Calculated properties

RPBE//rev-vdW-DF2 run on CH3CH(CH3)OH* dissociating to CH3C(CH3)OH* + H* on Rh(111) at 2.5 Me-amd/nm², 1.57 nm² cell, Me-amd: N,N'-dimethylacetamidinate (remark: the reactant is unbound in this method, so this means little) finished: activation energy from the adsorbed reactant = 1.83 eV